Calculated properties

With r2SCAN, we obtain for Tc4C (space group R-3m) a magnetic moment of 0.00 μB/atom.
With G0W0@r2SCAN, we obtain for KTaO3 (space group Pm-3m) a complexity factor of the electrons by G0W0 of 2.1, an electron mass by G0W0, in the lightest direction of 0.47 mₑ, an electron mass by G0W0, in the heaviest direction of 0.47 mₑ, an assured complexity factor of the electrons by G0W0 of 2.1 and an assured density-of-states mass of the electrons by G0W0 of 0.76 mₑ.